DFT results

Q: What does SG4 give for Ag$_{\mathrm{Mo}}$ (site 2 of 3) in trigonal Nb$_2$W$_2$Mo$_3$C$_7$ [P3m1] (Ag doping level: 16.7%)?
A: The density of states within about 0.4 eV of the Fermi level is 0.363 states/eV per atom.

Task: estimate the r2SCAN+SOC result for neutral Si$_{\mathrm{Ge}}$ (site 5 of 6) in monoclinic Ge$_6$Si$_5$C [Pm] (supercell size: 72 atoms).
Answer: density of states within about 0.4 eV of the Fermi level 0.052 states/eV per atom

Task: estimate the DFT-r2SCAN result for Sn$_{\mathrm{Hf}}$ in rhombohedral Ti$_3$Hf$_2$C$_2$N$_3$ [R-3m] (1 in every 8 substituted).
Answer: density of states within about 0.4 eV of the Fermi level 0.330 states/eV per atom

Task: estimate the DFT-r2SCAN result for Ag$_{\mathrm{Zn}}$ (next to 4 Pt and 4 Zn) in cubic ZrPtZn$_2$ [F-43m] (1 in every 16 substituted).
Answer: density of states within about 0.4 eV of the Fermi level 0.416 states/eV per atom

Q: What does r2SCAN+rVV10 give for neutral Va$_{\mathrm{Te}}$ (site 1 of 6) in monoclinic Ge$_3$BiGaTe$_6$ [Cm] (supercell size: 33 atoms)?
A: The density of states within about 0.4 eV of the Fermi level is 0.314 states/eV per atom.

Task: estimate the BEEF-vdW result for a neutral Al-on-Mg antisite in MgSc2Al9 [P4/mmm] (48-atom cell).
Answer: density of states within about 0.4 eV of the Fermi level 0.391 states/eV per atom

Task: estimate the DFT-PBEsol result for Hg substituting for In in Nb3In [Pm-3n] (1 in 8).
Answer: density of states within about 0.4 eV of the Fermi level 1.291 states/eV per atom

Q: What does optB88-vdW give for orthorhombic La$_2$Pt$_3$AgGe$_4$ [C222]?
A: The density of states within about 0.4 eV of the Fermi level is 0.455 states/eV per atom.

Task: estimate the DFT-PBEsol result for neutral Ne$_{\mathrm{i}}$ in monoclinic Au$_8$In$_3$ [C2/m] (supercell size: 33 atoms).
Answer: density of states within about 0.4 eV of the Fermi level 0.269 states/eV per atom

Q: What does DFT-PBEsol give for Mo$_{\mathrm{Ti}}$ in Heusler TiCo$_2$Sn [Fm-3m] (Mo doping level: 12.5%)?
A: The density of states within about 0.4 eV of the Fermi level is 0.749 states/eV per atom, the spin polarisation near the Fermi level is -22.88 %, the net spin moment of the cell is 17.13 μB and the largest spin moment on one atom is 1.078 μB.

Q: What does r2SCAN+rVV10 give for neutral Si$_{\mathrm{P}}$ in tetragonal NiSiP$_2$ [P-4m2] (supercell size: 32 atoms)?
A: The density of states within about 0.4 eV of the Fermi level is 0.381 states/eV per atom.

Q: What does AM05 give for body-centered cubic molybdenum?
A: The density of states within about 0.4 eV of the Fermi level is 0.633 states/eV per atom.